First-principles data

Crystal	Symmetry	System	Functional	Remark	Result
baddeleyite (ZrO₂)	-	interstitial B atom	HSE06	-	transition level above valence band (+3/+1) 3.95 eV
CoMnGe	P-62m, no. 189	-	r²SCAN + SOC	-	orbital moments (spins along c, Mn) 0.018 μB; orbital moments (spins along a, Mn) 0.021 μB
Ir(111) on K-ended KMgF3(001) (cubic perovskite structure)	-	-	r²SCAN+rVV10	-	spacing 3.11 Å
gamma-Si₃N₄	-	P substituting for N, Δμ at the growth limit of lowest defect ΔHf	r²SCAN with HSE06 band edges	further charges may be stable	formation energy with Fermi level at valence band top (charge +4) -0.42 eV
TiGe₂O₆	C2/c, no. 15	-	r²SCAN	-	hole polaron mass 13 m_e
NiCrB₃	Cmcm, no. 63	-	r²SCAN + SOC	-	magnetic anisotropy constant 0.017 MJ/m³; magnetic anisotropy energy 0.0041 meV per magnetic atom
Sb4Se3	R-3m	-	r²SCAN + SOC	The undoped crystal's own electrons and holes change the coefficient by 10 μV/K or more up to 10²⁰ per cm³ at 300 K, up to 10²⁰ at 600 K and up to 10²⁰ at 900 K, and the second set's often at heavier doping and lower temperature too. Those values, of which some even have their sign reversed, hang on the overlap, and on giving electrons and holes the same relaxation time. r2SCAN can close a real gap. HSE06 gives these bands no gap	undoped conductivity over relaxation time (c, 300 K) 5.3 ×10¹⁸ per Ω m s; undoped conductivity over relaxation time (c, 600 K) 5.2 ×10¹⁸ per Ω m s; undoped conductivity over relaxation time (c, 900 K) 6.5 ×10¹⁸ per Ω m s
BaSnP₂O₈	C2/m, no. 12	O vacancy, 4i site at (0.31, 0, 0.88)	HSE06	further charges may be stable	transition level above valence band (+2/0) 2.76 eV; transition level below conduction band (+2/0) 3.18 eV